Calculated properties

Compound  Case  Theory  Remark  Result
a shorted capacitor of polar (Pca21) HfO2 (001) between Ti-ended TiN(111) electrodes  8 cation planes thick, rock-salt TiN strained to fit the film, abrupt single-domain model, polarization counted from cubic fluorite, with 1 O added for each outermost cation at its top interface  r²SCAN+rVV10  not checked against measurements  ferroelectric modulation of the two-interface mean electron barrier (P↑ minus P↓) -0.46 eV; E$_{up}$ − E$_{down}$ per unit area -0.36 J/m2; top-electrode voltage at which both polarization states are equally stable (to first order) 0.35 V
orthorhombic (Pca2_1) ZrO$_{2}$(111) ferroelectric capacitor with Ru(0001) electrodes at zero bias  6 cation planes thick, hcp Ru strained to fit the film, abrupt single-domain model, polarization counted from cubic fluorite, with 1/2 O added and 1/2 H added for each outermost cation at its top interface  TASK on r²SCAN+rVV10 geometries  not checked against measurements  ferroelectric modulation of the two-interface mean electron barrier (P↑ minus P↓) 0.07 eV